First-principles data

According to TASK on r²SCAN geometries, GaAs (F-43m) with Mn on 3.12% of the Ga sites (6.9×10²⁰ cm⁻³) (periodic array of neutral dopants, at the undoped r2SCAN lattice, site symmetry -43m, no spin-orbit coupling) (remark: not checked against measurements) has a Mn character of the CBM of 0.1 % and a conduction-band-edge spin splitting ΔEc (minority − majority) of 0.007 eV.